According to rev-vdW-DF2, Hf[N(CH3)2]4 on pristine Ru(10-10) (non-dissociative adsorption, θ = 1.09 nm⁻²) has a d_min(Hf_ads-Ru_surf) of 2.80 angstrom.